Simulation summary

We ran SOGGA on KPtF6 [R-3m] and found that its computed Eg is 0.0 eV.
When the (100) surface plane of strontium niobium oxide SrNbO₃ [I4/mcm] (t_film = 11.3 Å) is calculated with HSE06, the computed Eg is 0.0 eV.
We ran HISS on ZrTe3 [P21/m] and found that its computed Eg is 0.0 eV. In the lab, it shows a band gap of 0 eV (monoclinic, a metal, no gap).
When the (100) surface plane of Au-In compound AuIn₈ [I4/mmm] (t_film = 14.7 Å) is calculated with r2SCAN, the computed Eg is 0.0 eV.
When Mg4IrPtIn2 [P-6m2] is calculated with HSE12, the computed Eg is 0.0 eV.
When the (100) surface of Ba2MgS2I2 [I4/mmm] (5.0 Å film) is calculated with HISS, the computed Eg is 4.3 eV.
When the (110) surface plane of tungsten arsenide W₅As₄ [I4/m] (t_film = 20.3 Å) is calculated with optPBE-vdW, the computed Eg is 0.0 eV.
When the (110) surface plane of W-Fe-Al compound WFe₂Al [P4/mmm] (t_film = 4.0 Å) is calculated with HSE06, the computed Eg is 0.0 eV.